First-principles data

When the reaction cyclo[C(CH)CHCHCHCH]* → cyclo[C(C)CHCHCHCH]* + H* on Ru(0001) is calculated with harmonic transition-state theory on rev-vdW-DF2 (remark: this method missed its lab check on barriers), the log10(kf/s⁻¹) at 200 °C is 10.2, the log10(kf/s⁻¹) at 300 °C is 10.8, the log10(kf/s⁻¹) at 400 °C is 11.1 and the log10 of the backward rate constant in site⁻¹ s⁻¹ at 300 °C and unit coverages is 7.7.
We ran PBEsol on r2SCAN+rVV10 geometries on a T-phase (P42/nmc) Hf0.5Zr0.5O2 (112) film with 6 layers of metal ions and vacuum on both sides (indexed on a 3.6 × 3.6 × 5.2 Å cell, Hf and Zr in alternate planes, bare) (remark: not checked against measurements; the film left that phase as it relaxed, and what it became depends on the search) and found that its surface excess energy per unit area relative to the parent crystal, averaged over both sides is 1.444 J/m2, its ΔE_tot w.r.t. the bulk P21/c phase is 657.5 meV per cation and its absolute vacuum-level difference between the two surfaces is 0.00 eV.
We ran ωB97M-V/SMD//B3LYP-D4 on the aqueous cleavage of the Si-O bond of SiF3-OSO2OH (a cluster model of SiO2 in sulfuric acid) by HF2⁻ (3 further explicit waters, etchant at 1 mol/L, associative path) (remark: this method missed its lab check) and found that its effective activation Gibbs energy at 25 °C (maximum rise above the lowest preceding minimum, reactants included) is 18.0 kJ/mol and its log₁₀(k_TST/s⁻¹) per bond (25 °C, [etchant] = 1 M) is 9.6.
We ran r2SCAN+rVV10 on the band of the rock of CH3 bonded to N (mixed with the antisymmetric deformation of CH3 bonded to N; the highest in wavenumber of 3 such; 3 modes per cell) at the reacting site after the step O-H* + Hf(NMe2)4 → O-Hf(NMe2)3* + HNMe2 on Ge(100)-(2×1), with one OH and one H on each dimer, and every OH on the same side of the row (1.3 nm² cell) (remark: the product may have lower forms) and found that its participation of the named motion in the band is 65 %.
When a C atom (bonded to O and Ru) of intact adsorbed tricarbonyl(2,3-dimethylbutadiene)ruthenium on Mo(110), with half a layer of O in threefold hollows (2×1) (coverage 0.89 per nm²) is calculated with PBEsol ΔSCF on r2SCAN+rVV10 geometries (remark: not checked against measurements; at best metastable, as a reacted form is lower), the C 1s core-level shift (work function of the adsorbate-free surface added) with respect to C bound to O and Ru in gaseous Ru(dmbd)(CO)3 is -1.31 eV.
When the reaction Ga(dmae)* + 2 F* → Ga vacancy + GaF2(dmae)(g) (dmae = 2-dimethylaminoethoxide) at a top Ga atom (originally bonded to 3 F and 2 O) on F-terminated β-Ga2O3(010) (11.6 F/nm²) (1.37 nm² cell) is calculated with HSE06-D3(BJ)//r2SCAN+rVV10 (remark: not checked against measurements; the surface is metastable, as it has a lower form), the E_des of the etch product is 4.95 eV.
We ran ωB97M-V//ωB97X-D3(BJ) on gaseous Ti(OMe)4(OH2) (name: aquatetramethoxotitanium) and found that its energy change on structural relaxation of the cation after vertical ionization is -1.10 eV.
When the gas-phase dissociation W(SiMe3)F5⁺ (rearranged) → WF5 + SiMe3⁺ is calculated with ωB97M-V//ωB97X-D3(BJ) (remark: not checked against measurements), the reaction energy for dissociation at 0 K is 1.33 eV.
When N on C's site with added H near the interface of SiO2 on 4H-SiC(11-20) (2.4 Å into the 4H-SiC from interface 1) is calculated with HSE06 (remark: one site in one model; the passivant doesn't stay bonded at the defect; not checked against measurements), the H binding energy at fixed charge state q = 0 (free-atom reference, positive = bound) is 3.12 eV, the H binding energy Eb (free-atom reference, positive if bound, EF at 4H-SiC midgap) is 2.95 eV and the binding energy with respect to free atomic hydrogen for a Fermi level at the 4H-SiC conduction-band edge (positive means favourable) is 1.97 eV.
When a parallel bilayer of WSe2 in AbA AbA stacking (under a vertical pressure of 0.5 GPa, sites lettered from the bottom, anions in capitals) is calculated with optB86b-vdW (remark: not checked against measurements; sensitive to the choice of valence shells), the relative stacking enthalpy (AbA BcB set to zero) is 88.69 meV per unit cell and the perpendicular distance between facing atomic planes of neighbouring layers is 3.720 Å.
We ran PBEsol ΔSCF on r2SCAN+rVV10 geometries on a surface Zr atom (bonded to 6 O, and to N of the adsorbate; 1.5 Å below the adsorbate-free surface's top heavy atom) beside intact adsorbed pyridine on (-111)-oriented monoclinic ZrO2 after surface hydroxylation (4.5 × 10¹⁴ OH/cm² in bridging sites) (coverage 0.75 per nm²) (remark: its lab check passed, but had no case like this; its calibration, in a metal, may not carry over; less sure for a transition metal in a compound) and found that its Zr 3d5/2 XPS peak position on a binding-energy scale zeroed at the adsorbate-free surface's vacuum level and calibrated with one measured line is 185.59 eV.
When the decomposition of surface-bound CH3C(C)CH to surface-bound CH3CC and CH on aluminum-terminated RuAl(100) is calculated with rev-vdW-DF2, the TS bond distance of the cleaving C–C bond is 2.25 Å, the magnitude of the imaginary vibrational wavenumber at the saddle point, slab kept rigid is 300 cm^-1, the net adsorbate charge at the transition state from Bader analysis is -3.35 e and the E_ZPE(TS) − E_ZPE(IS) is -0.15 eV.
We ran RPBE//rev-vdW-DF2 on the loss of one H atom from adsorbed C2H4 to the Cu(111) surface, leaving CH2CH* and H* and found that its TS energy vs. gas-phase reactant is 1.80 eV.
We ran r2SCAN on an In atom (bonded to 6 O; 2.58 Å from the defect) at interstitial H (charge -1; as a hydroxyl; nearest metals In at 2.5 Å, In at 2.6 Å, In at 2.6 Å, Ga at 2.9 Å and In at 3.0 Å) in amorphous mixed oxide of indium, gallium and zinc in the atomic proportions 1:2:1 (remark: such values missed their lab check, which had only other elements; a learned potential made the glass; it may ionize in a larger cell; metals trap two of the electrons, and in HSE06 such forms are almost never as stable as charge +1; includes a lasting rearrangement of the glass) and found that its ¹¹⁵In C_Q is 122 MHz and its quadrupolar asymmetry is 0.64.
When surface decomposition of SiBr2Cl* to SiBr2* + Cl* on the Si termination of NbSi2(10-12) is calculated with optB88-vdW//rev-vdW-DF2 (remark: not checked against measurements), the ΔE_rxn (species adsorbed separately) is -0.26 eV.
When Mg-substituted polar orthorhombic ZrO2 with Mg on 3.12% of cation sites and 1.56% of the O sites vacant to compensate it ((001) film at -1% biaxial strain, one quasi-random Zr31MgO63 cell, single domain, axis 1 the long one and 3 along the polarization as counted from fluorite) is calculated with r2SCAN (remark: not checked against measurements), the effective thin-film piezoelectric coefficient d33,f (substrate-clamped, along the surface normal) is -2.38 pm/V.